Simulation summary

Task: estimate the HSE06 result for a Mn_{Hf} center in HfO4Si (space group I41/amd, tetragonal) (charge +2, spin 5/2, about Cs symmetry, nucleus: O with 1 Si at 1.63 Å and 2 Hf at 2.14 to 2.24 Å, 5.12 Å from the atom with the most spin, mean of 2 alike).
Answer: principal component of A(¹⁷O) with the smallest absolute value -0.08 MHz, ¹⁷O principal hyperfine coupling constant (middle by magnitude) -0.15 MHz, ¹⁷O principal hyperfine coupling constant (largest in magnitude) -5.78 MHz and core spin-polarisation contribution to A_iso(¹⁷O) 1.50 MHz

Task: estimate the HSE06 result for Hf on Al's site next to N on O's site in alpha-Al2O3 (space group R-3c) (charge +1, spin 1/2, about C1 symmetry, nucleus: O with 4 Al at 1.86 to 1.98 Å, 2.66 Å from the atom with the most spin).
Answer: principal component of A(¹⁷O) with the smallest absolute value 0.04 MHz, ¹⁷O principal hyperfine coupling constant (middle by magnitude) 0.06 MHz, ¹⁷O principal hyperfine coupling constant (largest in magnitude) -10.7 MHz and core spin-polarisation contribution to A_iso(¹⁷O) 2.63 MHz

Task: estimate the HSE06 result for the (Al_{Zn}–Ag_{Zn}) defect complex in wurtzite OZn (space group P63mc, hexagonal) (charge +1, spin 1/2, about C1 symmetry, nucleus: O with 3 Zn at 1.94 to 1.99 Å and 1 Ag at 2.13 Å, 2.13 Å from the atom with the most spin).
Answer: principal component of A(¹⁷O) with the smallest absolute value 3.17 MHz, ¹⁷O principal hyperfine coupling constant (middle by magnitude) 3.59 MHz, ¹⁷O principal hyperfine coupling constant (largest in magnitude) -47.2 MHz and core spin-polarisation contribution to A_iso(¹⁷O) 14.1 MHz

Task: estimate the HSE06 result for the (Ti_{Hf}–S_{O}) defect complex in monoclinic HfO2 (space group P21/c, monoclinic) (charge -2, spin 1, on the O site with 3 Hf at a mean 2.08 Å, about C1 symmetry, nucleus: O with 2 Hf at 1.99 to 2.03 Å and 1 Ti at 2.19 Å, 2.19 Å from the atom with the most spin).
Answer: principal component of A(¹⁷O) with the smallest absolute value 0.99 MHz, ¹⁷O principal hyperfine coupling constant (middle by magnitude) 2.29 MHz, ¹⁷O principal hyperfine coupling constant (largest in magnitude) 2.96 MHz and core spin-polarisation contribution to A_iso(¹⁷O) 0.00 MHz